formula & symmetry & case & theory & density of states N(E) averaged over approximately EF ± 0.4 eV [states/eV per atom] \\
\hline
Mg2Ga5 & #139 & neutral gallium vacancy defect (VGa) (9-fold site), 28-atom supercell & HISS & 0.280 \\
Ti4Ga2CN & #164 & lead-on-titanium substitution (PbTi) (next to 3 C), 1 out of 16 & r2SCAN+SOC & 0.405 \\